First-principles data

Crystal, Symmetry, Functional, Remark, net magnetization [μB/atom]
Ni3PtAu4, R-3m, LDA, -, 0.13
In2CuO4, P4/ncc, r²SCAN, not the ground state, 0.14